First-principles data

Compound	System	Functional	Remark	Result
(0001) face of beta-Si3N4 carrying 6.0 silicon-hydrogen bonds and 6.0 NH groups per square nanometre	reaction MoF6 → MoF5* + F* (opening one of the surface's Si-N bonds), 1.50 nm² periodic slab, gas held at 10 Pa	transition-state theory on rev-vdW-DF2//r²SCAN+rVV10	this method missed its lab check on sticking probabilities; includes a rearrangement of the surface; the adsorbed molecule has a nearly broken bond; the path was followed in a higher electronic state; with estimated vibrations	log10[k(250 °C)/s⁻¹] for the adsorbed precursor state reacting -14.1
(2×1)-O/W(110) with 1/2 ML of O at 3-fold sites	reaction [C6H5N]H* + Ru(EtCp)2 → [C6H5N]Ru(EtCp)* + EtCpH (Ru(EtCp)2 = bis(ethylcyclopentadienyl)ruthenium) at a full inhibitor layer of aniline (bound by aniline → C6H6N* + ½ H2; 3.5 per nm²), 1.70 nm² periodic slab, gas held at 10 Pa	transition-state theory on rev-vdW-DF2//r²SCAN+rVV10	not checked against measurements; from a constrained structure, not a true saddle; with estimated vibrations	log10[k(250 °C)/s⁻¹] for the adsorbed precursor state reacting -40.0
pristine Co(0001)	reaction Ru(tmm)(CO)3 → Ru(tmm)(CO)3* (between the inhibitors; Ru(tmm)(CO)3 = tricarbonyl(trimethylenemethane)ruthenium) at a full inhibitor layer of trimethoxy(propyl)silane (bound by Si(nPr)(OMe)3 → SiC6H15O3* + ½ H2; 1.4 per nm²), 1.47 nm² periodic slab, gas held at 10 Pa	transition-state theory on rev-vdW-DF2//r²SCAN+rVV10	not checked against measurements; from a constrained structure, not a true saddle; the top may be a constrained point on the way into the layer; with estimated vibrations	log10[k(250 °C)/s⁻¹] for the adsorbed precursor state reacting 7.3
amorphous HfO2 with 6.7 OH per nm²	reaction O-H* + Y(MeCp)3 → O-Y(MeCp)2* + MeCpH (Y(MeCp)3 = tris(methylcyclopentadienyl)yttrium) at a full inhibitor layer of butanethiol (bound by BuSH + OH* → C4H9S* + H2O; 3.3 per nm²), 1.19 nm² cell, gas at 10 Pa	transition-state theory on HSE06-D3(BJ)//r²SCAN+rVV10	not checked against measurements; a spectator ligand has slipped on or left its metal; a surface atom is drawn up, over an unknown barrier; an unconfirmed saddle; crowded by its periodic images; one patch of a glass that a learned potential made; with estimated vibrations	log10[k(250 °C)/s⁻¹] for the adsorbed precursor state reacting -9.0
amorphous Al2O3 with 7.2 OH per nm²	reaction WOCl4 → WOCl3* + Cl* at a full inhibitor layer of aniline (bound by aniline + OH* → C6H6N* + H2O; 4.5 per nm²), 1.11 nm² cell, gas at 10 Pa	transition-state theory on optB88-vdW//r²SCAN+rVV10	not checked against measurements; from a constrained structure, not a true saddle; one patch of a glass that a learned potential made; the slab has a lower form; with estimated vibrations	log10[k(400 °C)/s⁻¹] for the adsorbed precursor state reacting -22.2
amorphous SiO2 surface bearing 4.1 OH groups per nm²	reaction O-H* + AlH3(NMe3) → O-AlH2(NMe3)* + H2 (AlH3(NMe3) = trihydrido(trimethylamine)aluminium) at a full inhibitor layer of (dimethylamino)trimethylsilane (bound by SiMe3(NMe2) + H* → SiC3H9* + C2H7N; 2.8 per nm²), less one molecule per cell,, 1.45 nm² periodic slab, gas held at 10 Pa	transition-state theory on optB88-vdW//r²SCAN+rVV10	not checked against measurements; one patch of a glass that a learned potential made; the slab has a lower form; with estimated vibrations	log10[k(250 °C)/s⁻¹] for the adsorbed precursor state reacting 3.2
wurtzite CoO(0001) with 5.7 bridging OH per nm² (a model of native cobalt oxide)	reaction MoO2Cl2 → MoO2Cl* + Cl* at a full inhibitor layer of butanethiol (bound by BuSH + OH* → C4H9S* + H2O; 5.7 per nm²), less one molecule per cell,, 1.40 nm² periodic slab, gas held at 10 Pa	transition-state theory on rev-vdW-DF2//r²SCAN+rVV10	not checked against measurements; from a constrained structure, not a true saddle; the top may be a constrained point on the way into the layer; this method nearly closes the oxide's gap; with estimated vibrations	log10[k(400 °C)/s⁻¹] for the adsorbed precursor state reacting 8.9
bare Ru(0001)	reaction HfCp(NMe2)3 → Hf(C5H5)(NMe2)2* + NMe2* (HfCp(NMe2)3 = (cyclopentadienyl)tris(dimethylamido)hafnium) at a full inhibitor layer of benzenethiol (bound by PhSH → C6H5S* + ½ H2; 1.9 per nm²), 1.57 nm² cell, gas at 10 Pa	transition-state theory on rev-vdW-DF2//r²SCAN+rVV10	not checked against measurements; the inhibitors move aside, over an unknown barrier; with estimated vibrations	log10[k(250 °C)/s⁻¹] for the adsorbed precursor state reacting -11.4
pristine Cu(111)	reaction AlH3(NMe3) → AlH3* + NMe3* (AlH3(NMe3) = trihydrido(trimethylamine)aluminium) at a full inhibitor layer of butanethiol (bound by BuSH → C4H9S* + ½ H2; 6.1 per nm²), less one molecule per cell,, 1.48 nm² periodic slab, gas held at 10 Pa	transition-state theory on optB88-vdW//r²SCAN+rVV10	not checked against measurements; a higher saddle may lie on the way; from a constrained structure, not a true saddle; the top may be a constrained point on the way into the layer; with estimated vibrations	log10[k(250 °C)/s⁻¹] for the adsorbed precursor state reacting 9.1
amorphous MoO3 with 4.1 OH per nm² (a model of molybdenum's native oxide), carrying the product of O-H* + Ru(EtCp)(NC4H4) → O-Ru(EtCp)* + pyrrole	reaction Ru(EtCp)* + H2 → RuH* + EtCpH, 1.46 nm² cell, gas at 10 Pa	transition-state theory on optB88-vdW//r²SCAN+rVV10	not checked against measurements; from a constrained structure, not a true saddle; one patch of a glass that a learned potential made; the precursor's own reaction is doubtful; with estimated vibrations	log10[k(250 °C)/s⁻¹] for the adsorbed precursor state reacting 4.2
Si0.5Ge0.5(100) with Si–Ge dimers each carrying OH on the Si and H on the Ge, the OH alternating sides along the row	reaction Ge-H* + MoO2Cl2 → Ge-(MoO2Cl2·H)*, 1.22 nm² periodic slab, gas held at 10 Pa	transition-state theory on HSE06-D3(BJ)//r²SCAN+rVV10	r2SCAN+rVV10 missed its lab check on sticking probabilities; a lower, reacted state exists; one random arrangement of the alloy; with estimated vibrations	log10[k(250 °C)/s⁻¹] for the adsorbed precursor state reacting 6.7
pristine Pt(111)	reaction Hf(NMe2)4 → Hf(NMe2)3* + NMe2* (Hf(NMe2)4 = tetrakis(dimethylamido)hafnium) at a full inhibitor layer of butanal (bound by butanal → C4H7O* + ½ H2; 5.4 per nm²), 1.67 nm² periodic slab, gas held at 10 Pa	transition-state theory on rev-vdW-DF2//r²SCAN+rVV10	not checked against measurements; from a constrained structure, not a true saddle; the reference layer relaxed to a lower form; with estimated vibrations	log10[k(250 °C)/s⁻¹] for the adsorbed precursor state reacting -31.9
clean TiN(100)	reaction RuCpEt(CO)2 → Ru(C5H5)Et(CO)* + CO* (RuCpEt(CO)2 = dicarbonyl(cyclopentadienyl)(ethyl)ruthenium) at a full inhibitor layer of butanethiol (bound by BuSH → C4H9S* + ½ H2; 5.6 per nm²), 1.78 nm² periodic slab, gas held at 10 Pa	transition-state theory on optB88-vdW//r²SCAN+rVV10	not checked against measurements; a structure isn't fully relaxed; from a constrained structure, not a true saddle; its electronic state is in doubt; other bonds change too; the reference layer relaxed to a lower form; with estimated vibrations	log10[k(250 °C)/s⁻¹] for the adsorbed precursor state reacting -41.9
clean C54-TiSi2(001) surface	reaction Hf(NMe2)4 → C8H23HfN4* + H* (by C-H scission; Hf(NMe2)4 = tetrakis(dimethylamido)hafnium) at a full inhibitor layer of pyridine (bound by pyridine → C5H4N* + H*; 3.8 per nm²), less one molecule per cell,, 1.57 nm² periodic slab, gas held at 10 Pa	transition-state theory on r²SCAN+rVV10	not checked against measurements; from a constrained structure, not a true saddle; its electronic state is in doubt; the slab has a lower form; with estimated vibrations	log10[k(250 °C)/s⁻¹] for the adsorbed precursor state reacting -7.7; log10 of the reverse rate constant in s⁻¹ at 250 °C 4.2; log10 of the reaction probability at 250 °C -18.7
(2×1)-reconstructed Si(100) with each dimer capped by one NH2 and one H (NH2 groups all on the same side of the row)	reaction N-H* + RuO4 → N-RuO3(OH)*, 1.18 nm² periodic slab, gas held at 10 Pa	transition-state theory on HSE06-D3(BJ)//r²SCAN+rVV10	r2SCAN+rVV10 missed its lab check on sticking probabilities; a lower, reacted state exists; an electron probably moves on adsorption; its electronic state is in doubt; with estimated vibrations	log10[k(250 °C)/s⁻¹] for the adsorbed precursor state reacting 3.6
model ruthenium native oxide, disordered RuO2 on Ru(0001), OH density 3.8 per nm²	reaction O-H* + Ru(EtCp)2 → O-Ru(EtCp)* + EtCpH (Ru(EtCp)2 = bis(ethylcyclopentadienyl)ruthenium) at a full inhibitor layer of butylphosphonic acid (bound by BuPO3H2 + OH* → PC4H10O3* + H2O; 3.8 per nm²), less one molecule per cell,, 1.57 nm² periodic slab, gas held at 10 Pa	transition-state theory on optB88-vdW//r²SCAN+rVV10	not checked against measurements; from a constrained structure, not a true saddle; its electronic state is in doubt; one patch of a glass that a learned potential made; the reference layer relaxed to a lower form; with estimated vibrations	log10[k(250 °C)/s⁻¹] for the adsorbed precursor state reacting -38.0